First-principles data

DFT-r2SCAN gives SrMgVO4 (I4mm) a net magnetic moment of 0.14 μB per atom. DFT-r2SCAN predicts that PdCoMn (P3m1, trigonal) has a net magnetic moment of 2.07 μB per atom. DFT (LDA) predicts that RuCo7 (Im-3m, cubic) has a net magnetic moment of 1.51 μB per atom. PBE+U gives KNiHfF7 (Cmcm) a net magnetic moment of 0.20 μB per atom. DFT-r2SCAN gives CsRb2V3O6 (P1) a net magnetic moment of 0.00 μB per atom. DFT-PBE predicts that MnSe (R-3m) (+2% biaxial strain in the (0001) plane) has a net magnetic moment of 0.00 μB per atom. PW91 gives V2MnCrO7 (C2, monoclinic) a net magnetic moment of 0.82 μB per atom. AM05 gives Sb2V2P3Cl3 (Pmm2) (at 0.5 GPa) a net magnetic moment of 0.38 μB per atom. DFT-PBEsol predicts that VNb2TaO8 (Cmm2) (-1.5% biaxial strain in the (001) plane, other dimensions held) has a net magnetic moment of 0.26 μB per atom. DFT-r2SCAN gives V5YRb2O15 (Cmmm, orthorhombic) a net magnetic moment of 0.00 μB per atom. DFT-PBEsol gives Ni9Fe2Mn (P-3m1, trigonal) (-1.5% biaxial strain parallel to (0001)) a net magnetic moment of 1.17 μB per atom. DFT (LDA) predicts that NiFe3 (Fm-3m, cubic) (at a pressure of 6 GPa) has a net magnetic moment of 2.06 μB per atom.